{"formula": "cubic Ti-Pt-Au compound Ti₆PtAu", "sg": "Pm3̄, #200", "xc": "DFT-r2SCAN", "net spin moment [Bohr magnetons per atom]": 0.00}
{"formula": "hexagonal lanthanum iridium indium silicide La₃IrIn₃Si₂", "sg": "P6̄2m, #189", "xc": "DFT-r2SCAN", "magnitude of the In quadrupole coupling constant [MHz]": 289, "frequency of the uppermost In NQR line [MHz]": 47.8, "principal component of the electric field gradient at the silicon site [×10²¹ V/m²]": -4.61, "EFG asymmetry parameter η at the Si site": 0.00}